First-principles data

[r2SCAN+rVV10] SiAs2 (silicon diarsenide) (Pnma, No. 62): formation energy relative to the convex hull = 87 meV/atom, cohesive energy Ec = 3.66 eV atom⁻¹, ρ_calc = 4.20 g/cm³; vs experimental value: SiAs2 (Pbam): density = 4.3 g/cm³
[DFT-r2SCAN] La2Cu3Ga5 (P-4m2, No. 115): density of states at the Fermi level = 0.38 per eV per atom